Calculated properties

Zn_4/(2×1)-O/Mo(110) (θ_O = 0.5 ML, O at 3-fold hollow sites), lowest heaped or upright form by r²SCAN+rVV10 => shortest Zn-Zn distance within the cluster 2.40 Å, shortest distance to a surface O atom 2.06 Å, net Bader charge on the cluster 0.89 e, net Hirshfeld spin moment on the cluster 0.0 μB, adhesion energy against the free cluster frozen in this shape (positive if bound) 4.97 eV
a 2-atom Zn cluster on Al(111), lowest heaped or upright form by r²SCAN+rVV10 => shortest Zn-Zn distance within the cluster 2.49 Å, shortest distance to a surface Al atom 2.55 Å, net Hirshfeld spin moment on the cluster 0.0 μB, adhesion energy against the free cluster frozen in this shape (positive if bound) 1.57 eV
supported Zn_2 cluster on bare GaN(10-10), lowest flat-lying form by r²SCAN+rVV10 => shortest Zn-Zn distance within the cluster 2.85 Å, shortest distance to a surface N atom 2.06 Å, net Bader charge on the cluster 0.55 e, net Hirshfeld spin moment on the cluster 0.0 μB, adhesion energy against the free cluster frozen in this shape (positive if bound) 2.28 eV